Calculated properties

Calculations on gaseous MoCpH2 (name: (cyclopentadienyl)dihydridomolybdenum) with PBE0-D3(BJ)//ωB97X-D3(BJ) (remark: not checked against measurements) yield a vertical ionization energy of 7.79 eV, an adiabatic ionization energy (the cation is rearranged) of 6.62 eV, a vertical electron affinity of 0.77 eV, an adiabatic electron affinity of 1.07 eV and an anion vertical detachment energy of 1.26 eV.
Calculations on the gas-phase reaction Hf(NHtBu)(OMe)3 → Hf(NH2)(OMe)3 + Me2C=CH2 with ωB97M(2)//PBE0-D3(BJ) (remark: not checked against measurements) yield a reaction enthalpy at 298 K of 74.0 kJ/mol.
With scalar-relativistic MP2, we obtain for an isolated pair of neutral Y and Ba atoms (lowest electronic state found, relative to the separate atoms) (remark: not checked against measurements) an interaction energy (2.8 Å apart) of 0.547 eV.
Calculations on an O atom (bonded to 2 In, 1 Ga and 1 Zn; 3.10 Å from the defect) at an O vacancy (charge 0; the missing O was bonded to 2 In and 1 Zn; nearest metals Zn at 1.6 Å, In at 1.9 Å, In at 2.5 Å, Ga at 3.0 Å and Ga at 3.5 Å) in amorphous InGaZnO4 of low density (4.75 g/cm³) with r2SCAN (remark: not checked against measurements; a learned potential made the glass; with the core hole its sign may differ) yield an initial-state O 1s binding-energy shift (relative to its element's mean in the defect-free film) of 0.44 eV and an initial-state O 1s binding-energy shift (relative to the same atom without the defect) of 0.17 eV.
Calculations on an amorphous mixed oxide of indium, gallium and zinc in the atomic proportions 1:2:1 (non-defective) with HSE06 ΔSCF on r2SCAN geometries (remark: such values missed their lab check; a learned potential made the glass) yield a change in the mean binding-energy difference O 1s less Ga 2p (relative to crystalline β-Ga2O3, mean over 4 quenched samples) of -0.25 eV, a change in the mean binding-energy difference O 1s less Ga 2p (relative to crystalline β-Ga2O3, lowest of 4 quenched samples) of -0.27 eV, a change in the mean binding-energy difference O 1s less Ga 2p (relative to crystalline β-Ga2O3, highest of 4 quenched samples) of -0.21 eV, a scatter (1σ) of the change in the mean binding-energy difference O 1s less Ga 2p (over 4 quenched samples) of 0.03 eV, a change in the mean binding-energy difference O 1s less In 3d (relative to crystalline In2O3, mean over 4 quenched samples) of 0.12 eV and a change in the mean binding-energy difference O 1s less In 3d (relative to crystalline In2O3, lowest of 4 quenched samples) of 0.04 eV.
Calculations on interstitial O in amorphous In-Ga-Zn oxide (In:Ga:Zn = 5:1:3) (at a site where it rests at charge 0 as a peroxide ion, with O bonded to Zn at 1.97 Å, In at 2.35 Å, and O bonded to In at 2.11 Å, In at 2.16 Å, Fermi level at the conduction band minimum, against ½O2) with HSE06 (remark: a learned potential made the glass; not checked against measurements, and a related check on crystals missed; a single hole may be bound too weakly; one site in one model) yield a formation energy (charge -1) of 0.81 eV.
With PBEsol, we obtain for a Ti_Co center in hcp Co (remark: the same calculation in RPBE missed its lab check) a relaxation volume of 3.1 Å³, a slope of the formation energy with tensile biaxial strain in the (001) plane of -61 meV/% and a slope of the formation energy with tensile strain under uniaxial stress along [100] of -18 meV/%.
Calculations on a Ga atom (bonded to 6 O; 2.56 Å from the defect) at an O vacancy holding two H (charge +2; as one H on metal and a hydroxyl; the missing O was bonded to 3 Ga; nearest metals Ga at 1.8 Å, Ga at 2.4 Å, Ga at 2.8 Å, Ga at 2.9 Å and Ga at 3.1 Å) in amorphous In-Ga-Zn oxide (In:Ga:Zn = 1:4:1) with LAK on r2SCAN geometries (remark: such values missed their lab check; a learned potential made the glass) yield a quadrupole coupling C_Q of ⁷¹Ga of -11.9 MHz.
Calculations on a Cl_i center in Al3Ni5 (Cmmm, no. 65) (with lattice parameters ordered a < b) with r2SCAN + defect scattering theory (remark: not checked against measurements; a host atom left its site as it relaxed) yield a residual resistivity in the dilute limit (averaged over directions) of 36.6 μΩ cm per at.%, a residual resistivity in the dilute limit (along a) of 30.9 μΩ cm per at.%, a residual resistivity in the dilute limit (along b) of 50.3 μΩ cm per at.% and a residual resistivity in the dilute limit (along c) of 28.7 μΩ cm per at.%.
Calculations on BaGeMg (P4/nmm, no. 129) (after r2SCAN structural relaxation) with r2SCAN + Boltzmann transport with a constant mean free path (remark: this method missed its lab check; its Fermi surface is small, so slight doping could change this greatly; the mean Hall coefficient's sign depends on the scattering that is assumed; the bands' parts of the mean Hall coefficient nearly cancel, so unequal scattering could change even its sign; so anisotropic that a polycrystal's value can lie far from the mean) yield an ordinary weak-field Hall coefficient at 295 K (negative if electron-like) (field along a) of -1.17 ×10⁻¹⁰ m³/C, an ordinary weak-field Hall coefficient at 295 K (negative if electron-like) (field along c) of 25.6 ×10⁻¹⁰ m³/C and an ordinary weak-field Hall coefficient at 295 K (negative if electron-like) (averaged over directions) of 7.75 ×10⁻¹⁰ m³/C.
With ωB97M-V//ωB97X-D3(BJ), we obtain for gaseous Mo(CO)5(N2) (name: pentacarbonyl(dinitrogen)molybdenum) (remark: far from the other functionals) a vertical ionization energy of 8.08 eV.
With r2SCAN+rVV10, we obtain for an inhibitor layer of acetylacetone (enol) (bound by Hacac + OH* → C5H7O2* + H2O) on amorphous HfO2 film surface with an areal OH density of 6.7/nm² (1.19 nm² periodic slab, molecular surface concentration 0.8 nm⁻²) (remark: one patch of a glass that a learned potential made) a mean length of the O-Hf bonds to the surface of 2.20 Å, a mean Bader charge of a molecule's largest adsorbed fragment of -0.72 e and a change in the cell's dipole moment from the uninhibited surface (positive if its positive end points outward) of 0.67 e Å.
Calculations on Ti on Ga's site in zinc-blende GaAs (F-43m) (charge +1, no free-carrier scattering, 1e20 defects/cm³) with HSE06 (partly with r2SCAN force constants) + T-matrix and Boltzmann transport (remark: the same calculation in r2SCAN missed its lab check on dopants that give free carriers; from a small supercell, whose images affect the defect strongly) yield a lattice thermal conductivity at 300 K (with only the defect's mass change) of 44.0 W/(m K).
With rev-vdW-DF2, we obtain for bond cleavage in MoO2N* yielding MoON* and O* on the Mo/N-terminated (001) facet of β-phase Mo2N (remark: this method puts whole depositions too far uphill) a reaction energy (each species adsorbed separately) of 0.74 eV.
Calculations on the reaction PC4H11O3* → PC4H10O2* + HO* at a full inhibitor layer of butylphosphonic acid (bound by BuPO3H2 → PC4H10O3* + ½ H2; 5.4 per nm²) on bare (110) face of tungsten (1.48 nm² periodic slab model) with optB88-vdW//r2SCAN+rVV10 (remark: r2SCAN+rVV10 missed its lab check on layers' densities and losses; an unconfirmed saddle; other bonds change too) yield a largest barrier from a minimum on the path itself of 0.77 eV.
Calculations on a Cu_Zn center in zincite (OZn) (+1 charge state, S = 1, near-C1 symmetry) with r2SCAN on HSE06 geometries yield a net spin on all the Cu atoms of 0.90 electrons, a net spin on all the O atoms of 1.00 electrons and a net spin on all the Zn atoms of 0.11 electrons.
With PBE0-D3(BJ)/SMD//B3LYP-D4 with 12 explicit outer waters, we obtain for the aqueous half-reaction [Pd(OH)4(H2O)2] + 2 e⁻ ⇌ [Pd(OH)4]²⁻ + 2 H2O (remark: the method's mean absolute error on like measurements is 0.19 V) a standard reduction potential vs SHE of 1.01 V.
Calculations on Au on Si's site next to interstitial C in diamond cubic Si (Fd-3m) (charge 0, spin 3/2, about Cs symmetry) with PBEsol on HSE06 geometries (remark: a state with opposed spins is lower; the ground state is unsure; not a gapped ground state in this method) yield a net spin on all the Au atoms of 0.24 electrons, a net spin on all the C atoms of 0.44 electrons and a net spin on all the Si atoms of 2.32 electrons.
With r2SCAN+rVV10, we obtain for the reaction O-W(NtBu)2(NMe2)* + H2O → O-W(NtBu)2(OH)* + HNMe2 (co-reactant's ligand exchange; following O-H* + W(NtBu)2(NMe2)2 → O-W(NtBu)2(NMe2)* + HNMe2; the grafted W is bonded to one O of the surface) on α-cristobalite SiO2(101) with single silanols (one OH per surface Si) at 4.9 per nm² (1.63 nm² simulation cell) a Bader charge of the reacting W atom at the transition state of 2.58 e and a Bader charge of the reacting N atom at the transition state of -1.20 e.
Calculations on the reaction Ir(C2H4)2(acac)(g) + 1/2 chd(g) → Ir(s) + Hacac(g) + 1/2 C6H6(g) + 2 C2H4(g) (Hacac: acetylacetone (enol), acac: acetylacetonate, chd: 1,3-cyclohexadiene) with optB88-vdW//rev-vdW-DF2 (remark: this method missed its lab check, putting depositions too far uphill) yield an electronic reaction energy of -0.50 eV, a reaction free energy with each gas at 1 bar (200 °C) of -2.17 eV, a reaction free energy with each gas at 1 bar (300 °C) of -2.48 eV and a reaction free energy with each gas at 1 bar (400 °C) of -2.79 eV.
With PBE0-D3(BJ), we obtain for the gas-phase reaction BCl3(OH2) → BCl3 + H2O a B-O distance to the leaving ligand in the reactant of 1.656 Å, a total Wiberg-Mayer bond order to the leaving ligand of 0.55, a relaxed force constant of the bond that breaks of 95 N/m, a Bader charge on the leaving ligand in the reactant of 0.05 e and an electronic dissociation energy to unrelaxed fragments of 111 kJ/mol.
With r2SCAN ΔSCF, we obtain for an O atom (bonded to 3 Hf at 2.03 to 2.23 Å; 2.6 Å from the defect's centre; 4.5 Å into the amorphous HfO2 from the electrode's outer plane) at an O vacancy (4.2 Å into the amorphous HfO2 from the electrode's outer plane) in a stack of amorphous HfO2 between TiN(001) electrodes with 5.2 more O per nm² (remark: atoms' shifts narrowly missed their lab check; one small model of the interface; the stack has a lower, rebuilt form; includes a wider rearrangement of the stack; atoms move off their sites; the defect has rebonded away from its first site; the oxide's binding energies are probably too high) a core-level O 1s binding energy (from the Fermi level, calibrated to one measured line) of 530.53 eV.
Calculations on Al(C2H5)Cp adsorbed on Al/Ir-terminated IrAl(110) with r2SCAN+rVV10//rev-vdW-DF2 (remark: the same calculation in rev-vdW-DF2 missed its lab check) yield a formation energy (against Al(s), CH4(g) and H2(g)) of 4.38 eV.
With r2SCAN, we obtain for bulk InAs (F-43m) in which 1.56% of the arsenic sites are occupied by selenium (impurity density 2.8×10²⁰ cm⁻³) (periodic dopant array, charge state q = 0, cell fixed to the undoped r2SCAN+rVV10 lattice, no SOC) (remark: not checked against measurements) a calculated band gap of the undoped host of 0.128 eV.
With PBEsol (partly with r2SCAN force constants) + T-matrix and Boltzmann transport, we obtain for an As_N center in BN (F-43m, no. 216) (1 × 10²⁰ neutral defects per cubic centimeter) (remark: the same calculation in r2SCAN missed its lab check) a mean phonon-defect scattering rate (3 THz) of 0.73 ns⁻¹, a mean phonon-defect scattering rate (4 THz) of 2.9 ns⁻¹, a mean phonon-defect scattering rate (6 THz) of 37 ns⁻¹, a mean phonon-defect scattering rate (8 THz) of 470 ns⁻¹, a mean phonon-defect scattering rate (12 THz) of 99 ns⁻¹ and a mean phonon-defect scattering rate (16 THz) of 110 ns⁻¹.
With r2SCAN, we obtain for the P6₃mc phase of ZnO with 1.39% of its oxygen atoms replaced by fluorine (5.9×10²⁰ cm⁻³) (periodic charge-neutral doping, pristine r2SCAN lattice constants, SOC not included) (remark: not checked against measurements) a dopant scattering potential for electrons (rms matrix element times cell volume, between states 0.40 Å⁻¹ apart and 0.54 eV from the band edge) of 67 eV Å³.
With RPBE ΔSCF on r2SCAN+rVV10 geometries, we obtain for a surface Al atom (bonded to 6 Ru and 3 Al, and to 2 C of the adsorbate; 0.3 Å below the adsorbate-free surface's top heavy atom) beside reacted thiophene (rearranged) on clean (110) surface of RuAl (θ = 1.00 nm⁻²) (remark: its lab check passed, but had no case like this; other products may be lower) a core-level Al 2p3/2 binding-energy shift (relative to the substrate's own line) of 0.34 eV.
With LAK on r2SCAN geometries, we obtain for 7.6×10²⁰ cm⁻³ P-doped SiC (polytype 3C, F-43m, C-site dopant fraction 1.56%) (periodic charge-neutral doping, pristine r2SCAN lattice constants, SOC not included) (remark: not checked against measurements) a dopant scattering potential for electrons (rms matrix element times cell volume, between states 1.44 Å⁻¹ apart and 0.00 eV from the band edge) of 91 eV Å³.
Calculations on cyclo[CH(SiH)CHCHCHCH]* on Si-terminated hexagonal MoSi2(10-11) with rev-vdW-DF2 (remark: this method missed its lab check) yield a formation energy (against SiH4(g), CH4(g) and H2(g)) of 4.19 eV.
Calculations on a freestanding (001)-oriented monoclinic Hf0.5Zr0.5O2 (P21/c) thin film with a thickness of 6 cation layers (Hf/Zr in alternate layers, double-sided adsorption, 1 HCl per side, cell area 27 Å²) with r2SCAN+rVV10 (remark: not checked against measurements; sensitive to the arrangement of H) yield a mean cation Bader charge in cation layer 1 (counted from the face with the higher vacuum level) of 2.62 e, a mean cation Bader charge in cation layer 2 (counted from the face with the higher vacuum level) of 2.66 e, a mean cation Bader charge in cation layer 3 (counted from the face with the higher vacuum level) of 2.66 e, a mean cation Bader charge in cation layer 4 (counted from the face with the higher vacuum level) of 2.66 e, a mean cation Bader charge in cation layer 5 (counted from the face with the higher vacuum level) of 2.66 e and a mean cation Bader charge in cation layer 6 (counted from the face with the higher vacuum level) of 2.62 e.
With rev-vdW-DF2, we obtain for C atom adsorbed on Rh(111) at an O precoverage of 6.0 nm⁻² (periodic surface cell of 1.01 square nanometres) (remark: this method missed its lab check on clean surfaces) a formation energy (against CH4(g) and H2(g)) of 1.78 eV and a change in adsorption energy from the clean surface (positive if weaker) of 0.39 eV.
With RPBE + dilute-defect thermodynamics, we obtain for Al3Zr (I4/mmm, no. 139) (off-stoichiometric, +0.2 at.% Zr, Strukturbericht D0_23) (remark: the same calculation in r2SCAN missed its lab check on diffusion in compounds; a lower path may exist) an effective activation energy at 300 °C of diffusion by the Al antisite-vacancy pair, formation plus migration (along c) of 10.29 eV, an effective activation energy at 300 °C of diffusion by the divacancy, formation plus migration (along c) of 6.13 eV, an effective activation energy at 300 °C of diffusion by the Al interstitial, formation plus migration (along c) of 3.81 eV and an effective activation energy at 300 °C of diffusion by the Zr interstitial, formation plus migration (along c) of 6.45 eV.